First-principles data

We ran GGA-PBEsol on SrCuAlN (P4/nmm) and found that its calculated band gap is 0.00 eV. When ZrIr2Cu (P4/mmm) is calculated with r²SCAN (remark: doubtful: the average over energy may be far from the value at the Fermi level itself, and can even change the other way), the density of states within about 0.4 eV of the Fermi level is 0.706 states/eV per atom. We ran GLLB-SC on SiGeSe2S2 (P1) (1/1 superlattice) and found that its calculated band gap is 3.25 eV. When NiCu3 (I4/mmm) is calculated with r²SCAN, the volume is 11.2 Å³ per atom. When In2H2SeS (P1) (1/1 superlattice) is calculated with r2SCAN+D3(BJ), the formation energy is -0.45 eV per atom. When CoCuF4 (P-421m) (2/2 superlattice) is calculated with vdW-DF-cx (remark: doubtful: the run may have ended in a false, metastable or unconverged electronic or spin state), the density of states within about 0.4 eV of the Fermi level is 0.992 states/eV per atom, the spin polarisation near the Fermi level is -42.14 % and the largest spin moment on one atom is 2.738 μB. We ran PET-OMat-S (machine-learned potential) on ordered Zr0.5Ti0.5Mn2 (F-43m) and found that its bulk modulus is 165 GPa. When Nb6AlSb (Pm-3) (1 + 1 superlattice) is calculated with PBEsol+SOC, the density of states within about 0.4 eV of the Fermi level is 1.114 states/eV per atom.